DFT (r2SCAN) gives an O atom (bonded to 1 In, 1 Ga and 1 Zn; 3.32 Å from the defect) at an O vacancy (charge 0; the missing O was bonded to 2 Ga and 1 Zn; nearest metals Ga at 1.6 Å, Ga at 1.7 Å, Zn at 2.6 Å, Ga at 3.3 Å and Zn at 3.5 Å) in a-InGaZnO4 (low density, 5.24 g/cc) (remark: not checked against measurements; a learned potential made the glass; with the core hole its sign may differ) an O 1s binding energy shift without final-state effects, relative to the O average in the defect-free film of 0.39 eV and an initial-state contribution to the O 1s binding energy shift, referenced to the same atom with no defect present of -0.38 eV.